Calculated properties

## C4PSi27 in P1, far configuration
PBEsol results
remark: doubtful: the cells may differ in a second way, such as a distortion that only some of them made, so their differences needn't come from the stated change
density of states within about 0.4 eV of the Fermi level: 0.101 states/eV per atom
interaction energy of the pair (negative for attraction): 0.465 eV

## Fe2P2U in P4/nmm
r2SCAN+SOC results
density of states within about 0.4 eV of the Fermi level: 0.896 states/eV per atom
largest spin moment on one atom: 0.948 μB
largest orbital moment on one atom, in size: 0.687 μB

## Al8MoW2 in C2/m
PBEsol results
remark: doubtful: the average over energy may be far from the value at the Fermi level itself, and can even change the other way
density of states within about 0.4 eV of the Fermi level: 0.224 states/eV per atom

## B2 AlPd
WC results
density of states within about 0.4 eV of the Fermi level: 0.320 states/eV per atom

## Ga2Hf6N in Fm-3m
r2SCAN results
density of states within about 0.4 eV of the Fermi level: 0.714 states/eV per atom

## SrCaSi4 in P-3m1, Cd substituting for Ca, 1 in 4
PBEsol results
density of states within about 0.4 eV of the Fermi level: 0.246 states/eV per atom

## AgAuZr2 in P4mm, neutral zirconium antisite on the gold site, calculated in a cell of 32 atoms
r2SCAN results
density of states within about 0.4 eV of the Fermi level: 0.644 states/eV per atom

## Ru3ScSn2 in P-3m1, neutral missing tin atom (site 2 of 3), calculated in a cell of 36 atoms
vdW-DF-cx results
remark: doubtful
density of states within about 0.4 eV of the Fermi level: 0.782 states/eV per atom

## Co4InSe8 in F-43m, neutral Co vacancy, 26-atom cell
r2SCAN results
density of states within about 0.4 eV of the Fermi level: 0.578 states/eV per atom

## Mo3S4Te4V in Imm2, neutral missing molybdenum atom (4-fold site), calculated in a cell of 24 atoms
r2SCAN+rVV10 results
density of states within about 0.4 eV of the Fermi level: 0.318 states/eV per atom

## CaCo2NSi2 in I4/mmm, oxygen replacing nitrogen, 1 of 5 replaced
PBEsol results
density of states within about 0.4 eV of the Fermi level: 0.481 states/eV per atom

## Ba3In7Mg2 in C2/m, neutral missing indium atom (6-fold site), calculated in a cell of 36 atoms
vdW-DF2 results
density of states within about 0.4 eV of the Fermi level: 0.515 states/eV per atom

## CGaNb2 MAX phase in P63/mmc, scandium replacing niobium, 1 of 16 replaced
r2SCAN results
density of states within about 0.4 eV of the Fermi level: 0.369 states/eV per atom

## Au5Sn in R32, Ca substituting for Sn, 1 in 4
r2SCAN+SOC results
density of states within about 0.4 eV of the Fermi level: 0.280 states/eV per atom

## AgBaGaMg2 in I4mm, neutral silver antisite on the gallium site, calculated in a cell of 25 atoms
HSE06 results
density of states within about 0.4 eV of the Fermi level: 0.550 states/eV per atom

## AlCo2Si2 in P-3m1, antimony replacing aluminum, 1 of 6 replaced
HSE06 results
density of states within about 0.4 eV of the Fermi level: 0.185 states/eV per atom

## Ga2La5Sn in I4/mcm, neutral missing lanthanum atom (14-fold site), calculated in a cell of 32 atoms
r2SCAN+rVV10 results
density of states within about 0.4 eV of the Fermi level: 0.998 states/eV per atom

## Ta6WC7 in C2/m, neutral W vacancy, 56-atom cell
HSE06 results
density of states within about 0.4 eV of the Fermi level: 0.250 states/eV per atom

## Co2NiW in I4/mmm
HSE06 results
density of states within about 0.4 eV of the Fermi level: 0.560 states/eV per atom
shear modulus (Hill average): 143.1 GPa
Young's modulus (Hill average): 370.8 GPa
Poisson's ratio (Hill average): 0.295
longitudinal speed of sound in a polycrystal: 6.092 km/s
transverse speed of sound in a polycrystal: 3.283 km/s

## Hf2N2Zr in R3m, neutral missing hafnium atom (site 1 of 2), calculated in a cell of 35 atoms
r2SCAN results
remark: doubtful: the average over energy may be far from the value at the Fermi level itself, and can even change the other way
density of states within about 0.4 eV of the Fermi level: 0.515 states/eV per atom

## BiCuPd6 in P4/mmm, lead replacing bismuth, 1 of 4 replaced
PBEsol results
density of states within about 0.4 eV of the Fermi level: 0.925 states/eV per atom

## TaW3Se5Te3 in Pm
rVV10 results
density of states within about 0.4 eV of the Fermi level: 0.339 states/eV per atom

## SrCaPtAl in R3m
r2SCAN results
density of states within about 0.4 eV of the Fermi level: 0.732 states/eV per atom

## YZnZr2 in P4mm, neutral missing yttrium atom, calculated in a cell of 32 atoms
HSE06 results
density of states within about 0.4 eV of the Fermi level: 0.711 states/eV per atom